Calculated properties

formula & symmetry & system & method & result \\
\hline
La$_7$Mo$_7$O$_{30}$ & R$\bar{3}$ & temperature: 300 & r2SCAN+U & share of the heat-carrying phonons' scattering that is by four-phonon collisions at 300 K by the Boltzmann equation in r2SCAN+U 3.5 %; free path beyond which half of the heat is carried at 300 K by the Boltzmann equation in r2SCAN+U 26.1 nm \\
Na2PbNiO4 & P2/c & temperature: 300 & r2SCAN+U & share of the heat-carrying phonons' scattering that is by four-phonon collisions at 300 K by the Boltzmann equation in r2SCAN+U 5.1 %; free path beyond which half of the heat is carried at 300 K by the Boltzmann equation in r2SCAN+U 34.0 nm \\
Ni$_7$O$_{10}$ & P2/m & temperature: 300 & r2SCAN+U & share of the heat-carrying phonons' scattering that is by four-phonon collisions at 300 K by the Boltzmann equation in r2SCAN+U 3.0 %; free path beyond which half of the heat is carried at 300 K by the Boltzmann equation in r2SCAN+U 41.4 nm \\
LiMnAlF$_6$ & P321 & temperature: 300 & r2SCAN+U & share of the heat-carrying phonons' scattering that is by four-phonon collisions at 300 K by the Boltzmann equation in r2SCAN+U 9.1 %; free path beyond which half of the heat is carried at 300 K by the Boltzmann equation in r2SCAN+U 20.8 nm \\
CuPdO$_2$ & I4$_1$22 & temperature: 300 & r2SCAN+U & share of the heat-carrying phonons' scattering that is by four-phonon collisions at 300 K by the Boltzmann equation in r2SCAN+U 10.0 %; free path beyond which half of the heat is carried at 300 K by the Boltzmann equation in r2SCAN+U 192.2 nm; rise in the lattice thermal conductivity in r2SCAN+U at 300 K with one isotope of each element 6.4 % \\
Ag$_4$NiMnAl$_2$O$_8$ & P2/m & temperature: 300 & r2SCAN+U & share of the heat-carrying phonons' scattering that is by four-phonon collisions at 300 K by the Boltzmann equation in r2SCAN+U 15.7 %; free path beyond which half of the heat is carried at 300 K by the Boltzmann equation in r2SCAN+U 40.7 nm \\
potassium cuprate(III) & Immm & - & r2SCAN+U & share of the heat-carrying phonons' scattering that is by four-phonon collisions at 300 K by the Boltzmann equation in r2SCAN+U 13.8 % \\
WMo(BO3)2 & R-3 & temperature: 300, grain: 20 & r2SCAN+U & share of the heat-carrying phonons' scattering that is by four-phonon collisions at 300 K by the Boltzmann equation in r2SCAN+U 2.9 %; free path beyond which half of the heat is carried at 300 K by the Boltzmann equation in r2SCAN+U 107.7 nm \\
NiMn(CO$_3$)$_2$ & R$\bar{3}$ & temperature: 300 & r2SCAN+U & share of the heat-carrying phonons' scattering that is by four-phonon collisions at 300 K by the Boltzmann equation in r2SCAN+U 7.0 %; free path beyond which half of the heat is carried at 300 K by the Boltzmann equation in r2SCAN+U 21.9 nm \\
Mg$_3$VO$_4$ & Cmmm & temperature: 300, grain: 20 & r2SCAN+U & share of the heat-carrying phonons' scattering that is by four-phonon collisions at 300 K by the Boltzmann equation in r2SCAN+U 7.0 %; free path beyond which half of the heat is carried at 300 K by the Boltzmann equation in r2SCAN+U 54.8 nm \\
RbCrV$_3$O$_8$ & Cm & temperature: 300 & r2SCAN+U & share of the heat-carrying phonons' scattering that is by four-phonon collisions at 300 K by the Boltzmann equation in r2SCAN+U 7.3 %; free path beyond which half of the heat is carried at 300 K by the Boltzmann equation in r2SCAN+U 26.0 nm \\
monoclinic cupric oxide & - & temperature: 300 & r2SCAN+U & share of the heat-carrying phonons' scattering that is by four-phonon collisions at 300 K by the Boltzmann equation in r2SCAN+U 7.6 %; free path beyond which half of the heat is carried at 300 K by the Boltzmann equation in r2SCAN+U 81.1 nm; rise in the lattice thermal conductivity in r2SCAN+U at 300 K with one isotope of each element 3.8 % \\
Ni$_3$O$_4$ & Cmmm & temperature: 300 & r2SCAN+U & share of the heat-carrying phonons' scattering that is by four-phonon collisions at 300 K by the Boltzmann equation in r2SCAN+U 3.6 %; free path beyond which half of the heat is carried at 300 K by the Boltzmann equation in r2SCAN+U 60.8 nm \\
HgNiO$_2$ & R$\bar{3}$m & temperature: 300 & r2SCAN+U & share of the heat-carrying phonons' scattering that is by four-phonon collisions at 300 K by the Boltzmann equation in r2SCAN+U 8.8 %; free path beyond which half of the heat is carried at 300 K by the Boltzmann equation in r2SCAN+U 61.7 nm \\
NaNiCr(PO4)2 & Cm & temperature: 300 & r2SCAN+U & share of the heat-carrying phonons' scattering that is by four-phonon collisions at 300 K by the Boltzmann equation in r2SCAN+U 17.3 %; free path beyond which half of the heat is carried at 300 K by the Boltzmann equation in r2SCAN+U 26.1 nm \\
BaCu30O16 & C222 & temperature: 300 & r2SCAN+U & share of the heat-carrying phonons' scattering that is by four-phonon collisions at 300 K by the Boltzmann equation in r2SCAN+U 18.5 %; free path beyond which half of the heat is carried at 300 K by the Boltzmann equation in r2SCAN+U 2.6 nm \\
CaV$_2$O$_5$ & Pmmn & temperature: 300 & r2SCAN+U & share of the heat-carrying phonons' scattering that is by four-phonon collisions at 300 K by the Boltzmann equation in r2SCAN+U 7.1 %; free path beyond which half of the heat is carried at 300 K by the Boltzmann equation in r2SCAN+U 13.8 nm \\
KPb$_2$MgZnV$_3$O$_{12}$ & Ibca & - & r2SCAN+U & share of the heat-carrying phonons' scattering that is by four-phonon collisions at 300 K by the Boltzmann equation in r2SCAN+U 14.9 % \\
Cu$_2$NiGeO$_4$ & P2/m & temperature: 300 & r2SCAN+U & share of the heat-carrying phonons' scattering that is by four-phonon collisions at 300 K by the Boltzmann equation in r2SCAN+U 15.5 %; free path beyond which half of the heat is carried at 300 K by the Boltzmann equation in r2SCAN+U 110.9 nm; rise in the lattice thermal conductivity in r2SCAN+U at 300 K with one isotope of each element 2.7 % \\
Cs$_4$RbTl$_3$Ni$_8$Cr$_{12}$O$_{48}$ & R3 & temperature: 300 & r2SCAN+U & share of the heat-carrying phonons' scattering that is by four-phonon collisions at 300 K by the Boltzmann equation in r2SCAN+U 27.9 %; free path beyond which half of the heat is carried at 300 K by the Boltzmann equation in r2SCAN+U 2.5 nm \\
Cu2Pd3O5 & Cccm & temperature: 300 & r2SCAN+U & share of the heat-carrying phonons' scattering that is by four-phonon collisions at 300 K by the Boltzmann equation in r2SCAN+U 9.8 %; free path beyond which half of the heat is carried at 300 K by the Boltzmann equation in r2SCAN+U 188.7 nm; rise in the lattice thermal conductivity in r2SCAN+U at 300 K with one isotope of each element 6.5 % \\
vanadium dioxide(M1) & - & temperature: 300 & r2SCAN+U & share of the heat-carrying phonons' scattering that is by four-phonon collisions at 300 K by the Boltzmann equation in r2SCAN+U 9.9 %; free path beyond which half of the heat is carried at 300 K by the Boltzmann equation in r2SCAN+U 4.5 nm; rise in the lattice thermal conductivity in r2SCAN+U at 300 K with one isotope of each element 0 % \\
Gd$_7$ScMo$_6$O$_{30}$ & R$\bar{3}$ & temperature: 300 & r2SCAN+U & share of the heat-carrying phonons' scattering that is by four-phonon collisions at 300 K by the Boltzmann equation in r2SCAN+U 11.8 %; free path beyond which half of the heat is carried at 300 K by the Boltzmann equation in r2SCAN+U 9.2 nm \\
CuCmO$_2$ & R$\bar{3}$m & temperature: 300, grain: 50 & r2SCAN+U & share of the heat-carrying phonons' scattering that is by four-phonon collisions at 300 K by the Boltzmann equation in r2SCAN+U 18.1 %; free path beyond which half of the heat is carried at 300 K by the Boltzmann equation in r2SCAN+U 14.0 nm; share of the lattice thermal conductivity in r2SCAN+U at 300 K that is left in grains of 50 nm 66 % \\